Computed values

1. Mg3TiNi2 (Fd-3m): DFT-PBE formation energy from the elements -0.26 eV per atom
2. orthorhombic niobium pentoxide (Pmm2): DFT-PBE calculated energy band gap 1.37 eV; vs experimental value: Nb2O5 (phase not stated): band gap 3.4 eV (approximate)
3. rhombohedral GeBi2Te4 (R-3m), at 4 gigapascals: rVV10 dilatation ΔV/V -8.255 %
4. AlB3N2P2, sheet, +3% biaxial strain in its plane: GFN1-xTB (tight binding) calculated minimum vertical band gap 1.132 eV
5. orthorhombic Zr2Ti3N5 (Immm): PET-OMat-S (machine-learned potential) (remark: without LO-TO splitting) top zone-centre optical mode 562 cm⁻¹
6. orthorhombic SnPb3Se4 (Cmmm), (001) plane strained biaxially by +1.5%: CHGNet 0.3.0 (machine-learned potential) energy difference ΔE with respect to the unstrained lattice 1.032 meV/atom, mean in-plane stress (negative in compression) 0.385 GPa
7. hexagonal LiBaAs (P-6m2): MACE-MPA-0 (machine-learned potential) formation energy from the elements -0.95 eV per atom
8. orthorhombic Pb2Zr2SSe5 (Amm2): SevenNet-l3i5 (machine-learned potential) formation energy from the elements -0.91 eV per atom
9. trigonal GaAlN2 (P3m1), (0001) plane strained biaxially by -1%: HSE06@PBE calculated minimum vertical band gap 4.281 eV
10. BaEuSi4 (P-3m1): DFT-PBE elastic stiffness constant C13 33.97 GPa, elastic stiffness constant C33 62.78 GPa, elastic stiffness constant C44 52.31 GPa, maximum local spin moment 6.669 Bohr magnetons
11. rhombohedral TiBiFe2O6 (R3), at 3 gigapascals: SCAN magnetic moment 0.01 Bohr magnetons per atom
12. trigonal NiZn5O6 (P3m1): DFT-PBEsol lattice parameter a 3.226 Å, c 15.60 Å, density 5.690 g/cm³, mean nearest-neighbor separation 1.962 Å, shortest Zn–neighbor distance in the first coordination shell 1.966 Å, first-shell Zn bond distance (max.) 1.992 Å